Within PBEsol on r2SCAN geometries, substitutional gallium on the copper site (Ga_Cu) in CuAl2 (I4/mcm) (Δμi ≤ 0 and vacancy E_f ≥ 0 as the only bounds on the rich limits, no limits from other compounds) (remark: not checked against measurements) is found to have an E_sol(Ga), Cu-rich, μ_Ga = E_bulk(Ga) of 0.69 eV and an E_sol(Ga), Al-rich, μ_Ga = E_bulk(Ga) of 0.17 eV.

Within HSE06 on r2SCAN geometries, indium-doped 4H-SiC (P6_3mc) containing 3.0×10²¹ cm⁻³ of substitutional In_C (6.25% of that sublattice) (ordered array of neutral impurities on hexagonal (h) sites, 4 nearest-neighbor Si, pure host's r2SCAN lattice, local symmetry 3m, spin-orbit coupling neglected) (remark: not checked against measurements; another form is close in energy, and other methods may prefer it) is found to have a total magnetic moment per dopant of 0.56 μ_B, a site-projected magnetic moment of In of 0.10 μ_B and a magnetic moment on the atoms neighboring In of 0.08 μ_B.

Within rev-vdW-DF2, the band of the Si-F stretch of F bonded to Si (the lower in wavenumber of 2 such; one mode per cell) on α-quartz SiO2(0001) with 9.7 F per nm² (in-plane cell area of 1.4 nm²) (remark: not checked against measurements) is found to have an IR intensity per cell from the dynamic dipole normal to the surface of 120 km/mol.

Within r2SCAN+rVV10, W_Zr defect in a free-standing 1T-ZrSe2 monolayer (remark: such values missed their lab check) is found to have a trap level Et − Ev (2+/+) of -0.16 eV, a trap depth Ec − Et (2+/+) of 1.00 eV, a vacuum-referenced (+2/+1) charge transition level of -6.15 eV, a trap level Et − Ev (+/0) of 0.16 eV, a trap depth Ec − Et (+/0) of 0.68 eV and a vacuum-referenced (+1/0) charge transition level of -5.83 eV.

P trapped at a vacancy in Rh (Fm-3m) (P next to 12 Rh) was studied in RPBE on rescaled r2SCAN geometries (remark: not checked against measurements), where its binding energy Eb between the vacancy and the P interstitial (zero-point vibrations omitted, positive if binding is favourable) equals 2.44 eV.

The reaction Ge2H5* → GeH2* + GeH3* (decomposition of an adsorbed fragment; the group's GeH3 moves to a surface Si atom that is bonded to its site, and its Ge atom bonds to a surface Si atom that is bonded to its site) at neighbouring atoms of two dimers in one row (Si-Ge2H5 and Si-H) on otherwise clean Si(001)-2×1 (2.36 nm² cell) was studied in transition-state theory on rev-vdW-DF2//r2SCAN+rVV10 (remark: r2SCAN+rVV10 missed its lab check on barriers; a state with two lone dangling bonds may have a lower, spin-polarized form), where its base-10 logarithm of the barrier-crossing rate constant in s⁻¹ at 400 °C equals 10.3, its base-10 logarithm of the barrier-crossing rate constant in s⁻¹ at 600 °C equals 10.8, its base-10 logarithm of the barrier-crossing rate constant in s⁻¹ at 800 °C equals 11.1 and its base-10 logarithm of the barrier-crossing rate constant in s⁻¹ at 1000 °C equals 11.4.

Within r2SCAN+rVV10, the reaction Ga-O + HF → Ga-F + H-O of one molecule with one Ga-O bond in InGaZnO4 (amorphous) (Ga–O scission at a site chosen as representative, 1.9 Å bond, target Ga bound to 5 O, leaving-group O shared by 1 Ga and 3 In at 95°, 97° and 134° to the cleaved bond) (remark: a learned potential made the glass; other bonds change too; the molecule falls apart with no barrier; the attacked bond doesn't fully break) is found to have a ZPVE contribution to the reaction energy ΔEr (w.r.t. the gas-phase reactant and guest-free glass) of 0.09 eV.

GaMe3 adsorbed on fluorinated bixbyite Y2O3(111), with 3.1 bridging F per nm² (coverage 0.52 per nm², intact) was studied in r2SCAN+rVV10, where its net Bader charge of the adsorbate equals -0.11 e and its shift in the local vacuum level above the surface upon adsorption equals 0.17 eV.